First-principles data

r2SCAN+D4 gives I_S (site 2 of 3) in wurtzite-stannite copper zinc silicon sulfide (on 1 of 16 sublattice sites) an energy of substitution of 2.95 eV.

r2SCAN+D3(BJ) predicts that Sb_As (site 3 of 7) in In₄GaAl₂As₇ (indium gallium aluminum arsenide) (Cm, monoclinic) (on 1 of 21 sublattice sites) (remark: doubtful: it includes the strain energy of another functional's geometry) has an energy of substitution of 0.59 eV.

vdW-DF3-opt1 predicts that Nb_Zr in Zr₂Br₅Cl (Amm2, orthorhombic) (on 1 of 8 sublattice sites) has an energy of substitution of 2.34 eV.

SevenNet-0 (machine-learned potential) predicts that Sb substituting for Ge (site 1 of 3) in MgLa2Ir3Ge4 (C222) (1 in 12) has an energy of substitution of 0.23 eV.

r²SCAN predicts that Ti_Mo in V-W-Mo compound V₃W₃Mo (P1̄, triclinic) (on 1 of 4 sublattice sites) has an energy of substitution of 0.44 eV.

MS0 predicts that Cu_Ga in gallium phosphide (on 1 of 27 sublattice sites) (remark: doubtful: it includes the strain energy of another functional's geometry) has an energy of substitution of 2.29 eV.

DFT-LDA gives Ti substituting for V (site 1 of 2) in V4Mo3 (R-3m) (1 in 16) (remark: doubtful: it includes the strain energy of another functional's geometry) an energy of substitution of 0.19 eV.

PET-MAD-S 1.6 (machine-learned potential) gives Pb_Ag (10-fold site) in La-Ag-Zn compound LaAg₉Zn₃ (P1̄, triclinic) (on 1 of 18 sublattice sites) an energy of substitution of 0.44 eV.

r2SCAN+rVV10 gives Ti_Cd in alpha-cadmium diphosphide (on 1 of 8 sublattice sites) an energy of substitution of 0.03 eV.

HSE gives Pb_Si in cubic barium disilicide (on 1 of 32 sublattice sites) an energy of substitution of 0.49 eV.

HSE gives Sn_Ge in Ni₅GeSi (P4/mmm, tetragonal) (on 1 of 4 sublattice sites) an energy of substitution of 0.34 eV.

SOGGA11 gives Co_Cu (site 1 of 2) in Cu₂SbTe₃ (Cc, monoclinic) (on 1 of 12 sublattice sites) (remark: doubtful: it includes the strain energy of another functional's geometry) an energy of substitution of -0.37 eV.

PET-OMat-S (machine-learned potential) predicts that Be_Si in C54 titanium disilicide (on 1 of 24 sublattice sites) has an energy of substitution of 0.97 eV.

SCAN+rVV10 predicts that B substituting for Ga (site 2 of 4) in InGa4AlP6 (Pmm2) (1 in 8) (remark: doubtful: it includes the strain energy of another functional's geometry) has an energy of substitution of 1.15 eV.

SOGGA predicts that Re_Ti in α-TiAu (on 1 of 16 sublattice sites) has an energy of substitution of 1.54 eV.

GGA-PBEsol gives Si_Al in Mo-Ru-Ag-Al compound Mo₅RuAgAl (Pmm2, orthorhombic) (on 1 of 4 sublattice sites) an energy of substitution of -0.34 eV.

r²SCAN predicts that Na_Ca (next to 12 Al and 4 Ca) in Ca-Y-Al compound Ca₃YAl₈ (P3m1, trigonal) (on 1 of 9 sublattice sites) has an energy of substitution of 0.97 eV.

r²SCAN gives Sn_Si (site 4 of 5) in Ge₂Si₅C (Cm, monoclinic) (on 1 of 30 sublattice sites) an energy of substitution of 0.14 eV.

HSE gives Na substituting for Ta in Ta2N (P-31m) (1 in 18) an energy of substitution of 2.67 eV.

r²SCAN gives Co_Hg in stannite Cu₂HgSnTe₄ (on 1 of 4 sublattice sites) an energy of substitution of 0.40 eV.

GGA-PBEsol predicts that Pb_Si in PtGaSi (platinum gallium silicide) (F4̄3m, cubic) (on 1 of 8 sublattice sites) has an energy of substitution of 1.28 eV.

N12 predicts that Mn_Cu in Ba-Mg-Cu compound BaMgCu₂ (P6₃/mmc, hexagonal) (on 1 of 16 sublattice sites) has an energy of substitution of 1.44 eV.

HSE gives In_Al (5-fold site) in Ca-Au-Ag-Al compound Ca₂Au₄AgAl₃ (C222, orthorhombic) (on 1 of 9 sublattice sites) an energy of substitution of 0.48 eV.

PET-OMAD-S (machine-learned potential) predicts that P_N in CsBiN (cesium bismuth nitride) (C2/m, monoclinic) (on 1 of 8 sublattice sites) has an energy of substitution of 0.70 eV.

HSE gives In_Al (6-fold site) in Pt-Al compound Pt₂Al₃ (P3̄m1, trigonal) (on 1 of 27 sublattice sites) (remark: doubtful: it includes the strain energy of another functional's geometry) an energy of substitution of 1.48 eV.

DFT-LDA gives Sb substituting for Ge in Zr2TiGeO8 (P2) (1 in 4) (remark: doubtful: it includes the strain energy of another functional's geometry) an energy of substitution of 1.47 eV.

HSE predicts that Ag substituting for In in wurtzite InAs (P63mc) (1 in 18) (remark: doubtful: it includes the strain energy of another functional's geometry) has an energy of substitution of 2.54 eV.

HSE predicts that Sn substituting for Ge in Sr2Pt3Al4Ge (P-4m2) (1 in 4) has an energy of substitution of 0.19 eV.

r²SCAN gives Sn substituting for In in Zr2InC (R-3m) (1 in 7) an energy of substitution of -0.30 eV.

MACE-MPA-0+D3(BJ) (machine-learned potential) gives K_Cs in CsCl₂ (cesium chloride) (I4/mmm, tetragonal) (on 1 of 10 sublattice sites) an energy of substitution of 0.19 eV.

r2SCAN+SOC predicts that Hf_Ti (site 1 of 2) in Ti₂VMoC₄ (titanium vanadium molybdenum carbide) (R3m, rhombohedral) (on 1 of 8 sublattice sites) (remark: doubtful: it includes the strain energy of another functional's geometry) has an energy of substitution of 0.14 eV.

r2SCAN+SOC predicts that Pb substituting for In (site 2 of 3) in Ni6AuIn4Bi (P-6m2) (1 in 12) (remark: doubtful: it includes the strain energy of another functional's geometry) has an energy of substitution of 0.50 eV.